Computed values

Tl5Te3 in I4/mcm, S substituting for Te (10-fold site), 1 in 12 by r2SCAN meta-GGA -> lattice parameter a 9.081 Å, c 12.79 Å, average bond length at the dopant site (10 nearest neighbors) 3.470 Å, per-atom volume change ΔV/V0 0.007 %
rhombohedral V3FeGaSe8 in R3m, rhombohedral, neutral Se-site vacancy (next to 1 Ga and 3 V), periodic cell with 26 atoms by DFT (PBEsol) (remark: doubtful) -> density of states within about 0.4 eV of the Fermi energy 0.471 states/eV per atom, near-EF spin polarization -24.76 %, net spin magnetization integrated over the cell 4 μ_B, largest on-site spin moment 1.280 μ_B
monoclinic MgZn3Sn2O8 in C2/m, monoclinic, N-for-O substitution (next to 1 Mg, 2 Sn and 1 Zn), 1/16 substitution by HSE06 hybrid DFT (remark: doubtful) -> calculated maximum gap around the Fermi energy 1.797 eV
tetragonal IrRhCo2 in I-4m2, tetragonal by DFT (PBEsol) -> lowest zone-center optical phonon frequency (negative if imaginary) 166.4 cm-1
IrNi5Zn4 in P4/mmm, (110) surface, 5.6 Å film by PET-OMat-S (machine-learned potential) -> surface energy per unit area 1.79 J/m2
tetragonal Li2SrSnSe4(100) in I-42m, tetragonal, slab thickness = 10.5 Å by r2SCAN+SOC -> IP 6.42 eV
MgLa2FeSe5S in P1 by MACE-MPA-0 (machine-learned potential) -> ΔEf -1.24 eV/atom
trigonal Y2Pt4InAl(10-10) in P-3m1, trigonal, slab thickness = 11.5 Å by r2SCAN+SOC -> electron work function 3.75 eV
YCu3Al2 in Cmmm, neutral Cu vacancy (8-fold site), 36-atom cell by DFT (PBEsol) -> density of states within about 0.4 eV of the Fermi energy 0.419 states/eV per atom
tetragonal Ta8Au(110) in I4/mmm, tetragonal, slab thickness = 13.6 Å by r2SCAN+SOC -> electron work function 4.79 eV
Ru2Co in P-6m2 by HSE06 hybrid DFT -> net spin moment 0.91 μB per atom
tetragonal Mg2SeTe in I-42d, tetragonal by DFT-LDA -> ΔEf -1.03 eV/atom
L12 NbRu3 in Pm-3m, Ni substituting for Ru, 1 in 24 by r2SCAN meta-GGA -> substitution energy E_sub -0.20 eV
tetragonal HfSn2GeO8 in P-4m2, tetragonal, neutral O-site vacancy (next to 1 Ge and 2 Sn), 24-atom host supercell, chemical potentials taken from the elemental phases by r2SCAN-L -> formation energy 4.10 eV
tetragonal SrRu2BGe2 in P4/mmm, tetragonal by vdW-DF-cx -> density of states within about 0.4 eV of the Fermi energy 0.414 states/eV per atom
tetragonal TiPdNiAu(100) in I-4m2, tetragonal, slab thickness = 11.5 Å by HSE06 hybrid DFT (remark: doubtful: it includes the strain energy of another functional's geometry) -> surface energy per unit area 2.02 J/m2